GaI3 (P21/c); r2SCAN+rVV10; rms displacement u_rms of Ga along [100] at T = 298 K: 0.158 angstrom; rms vibrational amplitude of Ga in the b direction at 298 K: 0.175 angstrom; rms thermal displacement of Ga atoms parallel to c at 298 K: 0.169 angstrom; rms displacement u_rms of I along [100] at T = 298 K: 0.184 angstrom; rms vibrational amplitude of I in the b direction at 298 K: 0.190 angstrom; rms thermal displacement of I atoms parallel to c at 298 K: 0.184 angstrom
tetragonal NpPS4 (#142); r2SCAN; 1D u_rms(Np) at 298 K: 0.100 angstrom; 1D u_rms(P) at 298 K: 0.098 angstrom; 1D u_rms(S) at 298 K: 0.115 angstrom
Ag2MgSnS4 (I-4), holes; HSE06 + spin-orbit coupling; maximum power factor per unit relaxation time (PF/τ) at 300 K: 11 ×10¹⁰ W/(m K² s); maximum power factor per unit relaxation time (PF/τ) at 600 K: 30 ×10¹⁰ W/(m K² s); maximum power factor per unit relaxation time (PF/τ) at 900 K: 45 ×10¹⁰ W/(m K² s)
orthorhombic TaTe3 (#63); r2SCAN; unscreened plasma frequency: 3.1 eV; root-mean-square Fermi velocity: 0.49 ×10⁶ m/s; density of states at the Fermi level for both spins: 0.44 per eV per atom; electron-phonon interaction constant λ_el-ph: 0.51; transport e-ph coupling strength (λ_tr): 0.50; phonon energy at which the cumulative transport electron-phonon coupling reaches half its total: 11 meV
monoclinic lanthanum oxysulfate (La2O2(SO4)) (#15); r2SCAN; rms displacement u_rms of O along [100] at T = 298 K: 0.106 angstrom; rms vibrational amplitude of O in the b direction at 298 K: 0.104 angstrom; rms thermal displacement of O atoms parallel to c at 298 K: 0.099 angstrom
cubic silicon (Si) (#206), electrons in the conduction band; HSE06 + spin-orbit coupling; Seebeck coefficient at 900 K and a carrier concentration of 1e+18 cm⁻³: 6 uV/K; Seebeck coefficient at 900 K and a carrier concentration of 1e+19 cm⁻³: -9 uV/K; Seebeck coefficient at 900 K and a carrier concentration of 1e+20 cm⁻³: -108 uV/K; Seebeck coefficient at 900 K and a carrier concentration of 1e+21 cm⁻³: -135 uV/K
beta-strontium orthosilicate (#14), p-type transport; HSE06 + spin-orbit coupling; Seebeck coefficient at 900 K and a carrier concentration of 1e+18 cm⁻³: 827 uV/K; Seebeck coefficient at 900 K and a carrier concentration of 1e+19 cm⁻³: 629 uV/K; Seebeck coefficient at 900 K and a carrier concentration of 1e+20 cm⁻³: 430 uV/K; Seebeck coefficient at 900 K and a carrier concentration of 1e+21 cm⁻³: 234 uV/K
monoclinic SnGe3S4 (#6); r2SCAN and r2SCAN+rVV10; highest linear electro-optical (Pockels) coefficient: 3.74 pm/V; maximum electro-optic figure of merit n³r: 146 pm/V; largest n³r divided by the dielectric constant along the field: 6.91 pm/V
orthorhombic Ge4Se3S (#31), p-type transport; HSE06 + spin-orbit coupling; maximum S²σ/τ at 600 K for abs(S) ≥ 100 μV/K: 54 ×10¹⁰ W/(m K² s)
cubic BeZn3Se4 (#215); r2SCAN; phonon free energy at 50 K: 35 meV atom⁻¹; phonon free energy at 100 K: 31 meV atom⁻¹; phonon free energy at 200 K: 13 meV atom⁻¹; phonon free energy at 298 K: -16 meV atom⁻¹; phonon free energy at 600 K: -146 meV atom⁻¹; phonon free energy at 1000 K: -377 meV atom⁻¹
SnB2O3F2 (P31m); r2SCAN; maximum longitudinal piezoelectric coefficient e_33*: 1.33 C/m2; longitudinal piezoelectric d constant maximised over direction: 23.0 pC/N; largest shear component of the piezoelectric strain tensor: 22.4 pC/N; magnitude of the hydrostatic piezoelectric coefficient d_h: 25.9 pC/N; effective g_33 along the optimum direction: 220 mV m/N; maximum k_t²: 29.9 %
LiTaO3 (P213), electrons; r2SCAN + spin-orbit coupling; Seebeck coefficient at 900 K and a carrier concentration of 1e+18 cm⁻³: -831 uV/K; Seebeck coefficient at 900 K and a carrier concentration of 1e+19 cm⁻³: -632 uV/K; Seebeck coefficient at 900 K and a carrier concentration of 1e+20 cm⁻³: -434 uV/K; Seebeck coefficient at 900 K and a carrier concentration of 1e+21 cm⁻³: -238 uV/K
Si2Se3S (Cm), holes; HSE06 + spin-orbit coupling; maximum power factor per unit relaxation time (PF/τ) at 300 K: 11 ×10¹⁰ W/(m K² s); maximum power factor per unit relaxation time (PF/τ) at 600 K: 23 ×10¹⁰ W/(m K² s); maximum power factor per unit relaxation time (PF/τ) at 900 K: 30 ×10¹⁰ W/(m K² s)
monoclinic BaMnPO4F2 (#14); r2SCAN+U; mean atomic volume: 13.2 Å^3/atom
trigonal VAgTeO6 (#163); r2SCAN + spin-orbit coupling (remark: The undoped crystal's own electrons and holes change the coefficient by 10 μV/K or more up to 10¹⁹ per cm³ at 300 K, up to 10²⁰ at 600 K and up to 10²¹ at 900 K, and the second set's often at heavier doping and lower temperature too. Those values, of which some even have their sign reversed, hang on the gap, and on giving electrons and holes the same relaxation time. r2SCAN usually makes a gap too narrow. HSE06 gives these bands a gap of 1.08 eV); n_i at 300 K: 4.1e+18 cm⁻³; n_i at 600 K: 6e+19 cm⁻³; n_i at 900 K: 2e+20 cm⁻³
cubic GaIn3P4 (#215), p-type transport; HSE06 + spin-orbit coupling; Seebeck coefficient at 300 K and a carrier concentration of 1e+18 cm⁻³: 515 uV/K; Seebeck coefficient at 300 K and a carrier concentration of 1e+19 cm⁻³: 321 uV/K; Seebeck coefficient at 300 K and a carrier concentration of 1e+20 cm⁻³: 153 uV/K; Seebeck coefficient at 300 K and a carrier concentration of 1e+21 cm⁻³: 47 uV/K
tetragonal PdY2SrO5 (#127); HSE06; ion-clamped dielectric constant: 4.47; optical refractive index: 2.11; birefringence: 0.098; sub-bandgap reflectance: 0.128; electronic polarizability: 15.5 Å³ per formula unit
beta-BiKP2Se6; r2SCAN (remark: signs depend on the cell's orientation); SHG coefficient d22: 70.9 pm/V; SHG coefficient d16: 7.52 pm/V; SHG coefficient d14: -5.49 pm/V; SHG coefficient d23: -4.33 pm/V
tetragonal K2SnCl6 (P4/mnc), holes; r2SCAN + spin-orbit coupling; Seebeck coefficient at 900 K and a carrier concentration of 1e+18 cm⁻³: 835 uV/K; Seebeck coefficient at 900 K and a carrier concentration of 1e+19 cm⁻³: 636 uV/K; Seebeck coefficient at 900 K and a carrier concentration of 1e+20 cm⁻³: 438 uV/K; Seebeck coefficient at 900 K and a carrier concentration of 1e+21 cm⁻³: 243 uV/K
NH4In(HPO3)2 (P63mc); r2SCAN+rVV10; E above hull: 12 meV atom⁻¹; cohesive energy: 4.28 eV/atom; volumetric mass density: 2.90 g/cm^3
monoclinic Ta6S, at 600 K; r2SCAN (remark: metallic, and in good metals electrons carry most of the heat; the lattice part leaves out scattering by electrons, so may be too high); lattice thermal conductivity (κ_l) along [100]: 3.4 W/(m K); b-axis lattice thermal conductivity: 3.9 W/(m K); c-axis phonon thermal conductivity k_ph: 2.9 W/(m K)
orthorhombic Sn2BaO3 (#63), at 300 K; r2SCAN; phonon thermal conductivity in the a direction inside one 100 nm grain: 1.2 W/(m K); b-axis κ_ph within one 100 nm crystallite: 0.79 W/(m K); grain-interior phonon thermal conductivity parallel to c at 100 nm grain size: 1.6 W/(m K)
monoclinic Al2Se2S (#12), at 300 K; r2SCAN+rVV10; median v_g (heat carriers, highest-κ direction): 2.3 km/s; median lifetime of the phonons responsible for heat conduction along the easiest heat-flow direction: 9.2 ps
MgZnTe2 (I-42d), holes; r2SCAN + spin-orbit coupling; maximum power factor per unit relaxation time (PF/τ) at 300 K: 6.8 ×10¹⁰ W/(m K² s); maximum power factor per unit relaxation time (PF/τ) at 600 K: 20 ×10¹⁰ W/(m K² s); maximum power factor per unit relaxation time (PF/τ) at 900 K: 36 ×10¹⁰ W/(m K² s)
orthorhombic VCdO3Cl (#62), at 300 K; r2SCAN; lattice thermal conductivity: 1.9 W/(m K); phonon thermal conductivity of the isotopically pure crystal: 1.9 W/(m K); lattice thermal conductivity at a crystallite size of 100 nm: 1.7 W/(m K); lattice thermal diffusivity (D_lat): 0.96 mm²/s; C_V per unit volume: 1.99 MJ/(m³ K); heat-capacity-weighted anharmonic phonon linewidth as a percentage of frequency: 4.6
monoclinic Co2TeO3Cl2 (#11); r2SCAN+U+rVV10 and HSE06; strongest infrared line wavenumber: 696 cm^-1; intensity of the strongest IR band: 825 km/mol; sum of infrared (IR) band intensities: 3842 km/mol; ω_LO,max: 790 cm^-1
CoMnTeO6 (P42nm); r2SCAN+U (remark: without LO-TO splitting); highest-frequency Γ mode without LO–TO splitting: 744 cm^-1
Li3FeF6 (Pna21); r2SCAN+U; specific heat c_v at 298 K: 1.07 J g⁻¹ K⁻¹
triclinic ZnBaSi3O8 (#2); r2SCAN; shortest Si–O distance: 1.58 angstrom; shortest Zn–O distance: 1.90 angstrom; shortest Ba–O distance: 2.69 angstrom
monoclinic AsTeSe (#12); r2SCAN+rVV10; percentage lattice strain Δa/a at 1% volume dilatation: 0.61; per cent change in b-axis length for a unit-cell volume change of 1 per cent: 0.17; Δc/c (%) per 1% ΔV/V: 0.43
orthorhombic CuBiO3 (#62); r2SCAN; average linear coefficient of thermal expansion (CTE) at 1000 K: 8.3 ×10⁻⁶ K⁻¹
c-zirconia; r2SCAN; average LO phonon energy: 82 meV